Calculated properties

formula; case; functional; remark; result
aqueous cleavage of the Ge-Ge bond of GeH3-GeH3 (a cluster model of germanium) by NH2O⁻; with 3 extra water molecules treated explicitly, 1 mol L⁻¹ etchant, direct pathway involving no adduct; ωB97M-V/SMD//B3LYP-D4; this method missed its lab check; "ΔE_elec of the reactant complex vs. separated reactants -23.9 kJ/mol; electronic energy of intermediate IM (target bond cleaved, entering group bonded to the central atom) measured from the separated-reactant limit 24.2 kJ/mol; E_el(TS2) − E_el(separated reactants) for Ge-O bond formation and H transfer 74.0 kJ/mol; electronic energy of the post-reactive complex measured from the reactants at infinite separation -14.8 kJ/mol"
the aqueous cleavage of the Si-O bond of Si(OH)F2-OH by HO2⁻ (keeping its O-O bond); 3 further explicit waters, etchant at 1 mol/L, associative path; ωB97M-V/SMD//B3LYP-D4; this method missed its lab check; "ΔE_elec of the reactant complex vs. separated reactants -97.7 kJ/mol; TS1 electronic energy relative to the free reactants (Si-O bond forms) -55.0 kJ/mol; E_elec rel. to isolated reactants (INT, adduct) -107.8 kJ/mol; electronic energy ΔE_el of the second TS (H transfer with rupture of the Si–O bond) referenced to the infinitely separated reactants -25.8 kJ/mol; electronic energy of the post-reactive complex measured from the reactants at infinite separation -74.3 kJ/mol"
aqueous cleavage of the Si-N bond of SiCl(OH)2-NHSiH3 (a cluster model of nitride with leftover Cl) by HF2⁻; microsolvated by 3 extra waters, 1 mol/L etchant, associative route; ωB97M-V/SMD//B3LYP-D4; this method missed its lab check; "ΔE_elec of the reactant complex vs. separated reactants -56.2 kJ/mol; TS1 electronic energy relative to the free reactants (Si-F bond forms) -5.2 kJ/mol; E_elec rel. to isolated reactants (INT, adduct) -83.1 kJ/mol; second-step (Si–N bond scission) transition-state electronic energy relative to the reactants at infinite separation -73.8 kJ/mol; electronic energy of the post-reactive complex measured from the reactants at infinite separation -128.2 kJ/mol"
NH3-promoted Si–O hydrolysis in water of Si(CH3)(OH)2-OSi(OH)3 (a cluster model of low-k organosilicate glass); microsolvated by 3 extra waters, 1 mol/L etchant, associative route; ωB97M-V/SMD//B3LYP-D4; this method missed its lab check; "ΔE_elec of the reactant complex vs. separated reactants -78.9 kJ/mol; TS1 electronic energy relative to the free reactants (Si-O bond forms) -14.8 kJ/mol; E_elec rel. to isolated reactants (INT, adduct) -30.1 kJ/mol; second-step (Si–O bond scission) transition-state electronic energy relative to the reactants at infinite separation -12.3 kJ/mol; electronic energy of the post-reactive complex measured from the reactants at infinite separation -54.6 kJ/mol"